[HSE] SiO2 on Si0.5Ge0.5(001) strained to Si, Si atom (bonded to 1 N at 1.63 Å, 1 O at 1.64 Å, 1 Ge at 2.37 Å and 1 Si at 2.39 Å; bonded to the added N; 0.8 Å into the Si0.5Ge0.5 from the interface) at an O vacancy with added N (charge -1; 0.1 Å into the Si0.5Ge0.5 from the interface) in a stack (remark: one small model of the interface; the alloy is an ordered stand-in; includes a wider rearrangement of the stack; atoms move off their sites): ground-state Si partial charge from intrinsic atomic orbitals = 1.05 e
[HSE] Al2O3 on Si(001), Si atom (bonded to 3 Si at 2.38 to 2.43 Å; 0.0 Å from the defect's centre; 0.2 Å into the Si from the interface) at a Si dangling bond (backed by three Si) (charge -1; 0.2 Å into the Si from the interface) in a stack (remark: one small model of the interface): ground-state Si partial charge from intrinsic atomic orbitals = -0.32 e